Simulation summary

According to r²SCAN, a neutral Ga-site vacancy in In₂Ga₄O₉ [P-3c1] has a change of the net moment by a vacancy of 1 μB.
According to r²SCAN, a neutral Cu-site vacancy in CsCu₅S₃ [Pmma] has a change of the net moment by a vacancy of 0.00 μB.
At the r²SCAN level, a neutral Sn-site vacancy in PtInSn [F-43m] shows a change of the net moment by a vacancy of 0.00 μB.
According to r²SCAN+rVV10, a neutral Ga-site vacancy in Ga₂TeSe₂ [I4₁md] has a change of the net moment by a vacancy of 1 μB.
According to r²SCAN, a neutral Pt vacancy in half-Heusler TiPtGe [F-43m] has a change of the net moment by a vacancy of 0.00 μB.
According to r²SCAN, a neutral Ga-site vacancy in K₂NaGaP₂ [Ibam] has a change of the net moment by a vacancy of 1 μB.
At the r²SCAN+rVV10 level, a neutral Se-site vacancy in ordered Cd₀.₂Zn₀.₈Se [I-4] shows a change of the net moment by a vacancy of 0.00 μB.
At the r²SCAN level, a neutral Bi-site vacancy in Bi₂MgSnO₆ [P2₁/c] shows a change of the net moment by a vacancy of 1 μB.
According to r²SCAN, a neutral O-site vacancy in RaNb₈O₁₄ [Pbam] has a change of the net moment by a vacancy of 1.01 μB.
At the HSE06+D3 level, a neutral Se-site vacancy in SbSe₂ [C2/m] shows a change of the net moment by a vacancy of 0.00 μB.
At the r²SCAN level, a neutral Cu-site vacancy in chalcopyrite CuBS₂ shows a change of the net moment by a vacancy of 0.00 μB.
According to r²SCAN+rVV10, a neutral Se vacancy in BaSe3 [P-421m] has a change of the net moment by a vacancy of 0.00 μB.
According to r²SCAN, a neutral O-site vacancy in HoTiO₃Cl [C2/m] (remark: 4f moments left out) has a change of the net moment by a vacancy of 0.00 μB.
According to r²SCAN, a neutral C vacancy in HfNb2C3 [C2/m] has a change of the net moment by a vacancy of 0.00 μB.
At the r²SCAN+rVV10 level, a neutral Zr vacancy in ZrSeS [P21/m] shows a change of the net moment by a vacancy of 0.00 μB.
According to r²SCAN, a neutral O-site vacancy in Pb₂IrO₆ [Pbcn] has a change of the net moment by a vacancy of 0.53 μB.
At the r²SCAN level, a neutral Y-site vacancy in Y₂NbCo₂ [Immm] shows a change of the net moment by a vacancy of 0.15 μB.
According to r²SCAN, a neutral Ag-site vacancy in Ag₆SiO₄(SeO₄) [I4₁/amd] has a change of the net moment by a vacancy of 0.00 μB.
According to r²SCAN, a neutral N-site vacancy in La₆Pb₃N₂ [I4/mmm] has a change of the net moment by a vacancy of 0.00 μB.
According to r²SCAN, a neutral N vacancy in HfZr2N2 [Immm] has a change of the net moment by a vacancy of 0.00 μB.
According to r²SCAN+rVV10, a neutral Cd-site vacancy in CsCdAuS₂ [Cmme] has a change of the net moment by a vacancy of 0.00 μB.
According to r²SCAN+rVV10, a neutral Ba vacancy in Ba8AuSb5 [I-4] has a change of the net moment by a vacancy of 0.00 μB.
According to r²SCAN, a neutral Mg-site vacancy in ordered Mg₀.₅Zn₀.₅S [P-4m2] has a change of the net moment by a vacancy of 0.00 μB.
At the r²SCAN level, a neutral Mn-site vacancy in Mn₂Pd₃Sn [C2/m] shows a change of the net moment by a vacancy of 4.33 μB.